L12 AlCo3
functional: DFT (PBEsol)
remark: doubtful
net magnetic moment: 0.97 μB per atom

Mo3Pt3Co2 (space group Pmm2)
functional: DFT (PBEsol)
net magnetic moment: 0.36 μB per atom